{"formula": "gaseous MoHF4⁻", "case": "triplet, anion of: tetrafluorohydridomolybdenum", "xc": "ωB97X-D3(BJ)", "interatomic distance d(Mo-H) [angstrom]": 1.660, "molybdenum–fluorine distance (centre to ligand) [angstrom]": 1.927, "smallest fluorine–molybdenum–fluorine angle [degrees]": 89, "largest F–Mo–F bond angle [degrees]": 169, "minimum F-Mo-H angle [degrees]": 95, "max. bond angle F-Mo-H [degrees]": 96}
{"formula": "reactant complex of the gas-phase reaction MoH2Cp2 + C6H5OH → MoH(OC6H5)Cp2 + H2", "case": "singlet; second reactant: a molecular model of a phenolic hydroxyl; surface modeled: an oxidised carbon mask, or a resist", "xc": "ωB97X-D3(BJ)", "molybdenum–hydrogen distance for the bond that the reaction cleaves [angstrom]": 1.68, "Mayer bond index of the Mo-H bond that the reaction cleaves": 0.81, "hydrogen–oxygen distance for the bond that the reaction cleaves [angstrom]": 0.98, "Mayer bond index of the H-O bond that the reaction cleaves": 0.91, "distance between the Mo and O atoms that become bonded in the reaction [angstrom]": 3.62, "Mayer bond order (MBO) of the Mo–O bond created during the reaction": 0.00}
{"formula": "gaseous MoHBr5", "xc": "PBE0-D3(BJ)", "d(Mo-H), centre to ligand [angstrom]": 1.655, "closest Mo-Br separation between the central atom and its ligands [angstrom]": 2.387, "upper end of the range of central Mo to ligand Br distances [angstrom]": 2.597, "q(Mo) of the central atom, IAO [e]": 0.89, "q_Bader(Mo), central atom [e]": 1.69}
{"formula": "gaseous MoH2Cl3⁻", "case": "triplet, anion of: trichlorodihydridomolybdenum", "xc": "ωB97X-D3(BJ)", "molybdenum–hydrogen distance (centre to ligand) [angstrom]": 1.658, "minimum center–ligand bond length r(Mo–Cl) [angstrom]": 2.320, "center-to-ligand d_max(Mo–Cl) [angstrom]": 2.395, "smallest chlorine–molybdenum–chlorine angle [degrees]": 93, "largest Cl–Mo–Cl bond angle [degrees]": 126, "minimum Cl-Mo-H angle [degrees]": 83}
{"formula": "gas-phase reaction MoH2Cp2 + Si(OH)(OSiH3)3 → MoH(OSi(OSiH3)3)Cp2 + H2", "case": "second reactant: a molecular model of a lone silanol; surface modeled: silica", "xc": "ωB97X-D3(BJ)", "length of the first reactant's molybdenum–hydrogen bond undergoing reaction [angstrom]": 1.67, "first-reactant Mayer bond order for the Mo–H bond that undergoes reaction": 0.84, "net charge on the Mo atom in reactant 1 by Hirshfeld partitioning [e]": 0.35, "separation between the H and O atoms of the second reactant's reacting bond [angstrom]": 0.96, "H–O Mayer bond order in the second reactant (reacting bond)": 0.93}
{"formula": "gas-phase insertion MoH2Cp2 + SiH2 → MoH(SiH3)Cp2", "xc": "ωB97X-D3(BJ)", "length of the first reactant's molybdenum–hydrogen bond undergoing reaction [angstrom]": 1.67, "first-reactant Mayer bond order for the Mo–H bond that undergoes reaction": 0.84, "net charge on the Mo atom in reactant 1 by Hirshfeld partitioning [e]": 0.35}